According to DFT-HSE06, Hf3ZrPt4Al2Bi2 (space group C2) (remark: doubtful: it includes the strain energy of another functional's geometry) has an energy of mixing from Zr2Pt2AlBi and Hf2Pt2AlBi in the I-42d structure of -0.209 meV/atom.
At the r²SCANh level, HfZrPt2AlBi (space group I-4) (remark: doubtful: it includes the strain energy of another functional's geometry) shows an energy of mixing from Zr2Pt2AlBi and Hf2Pt2AlBi in the I-42d structure of -0.091 meV/atom.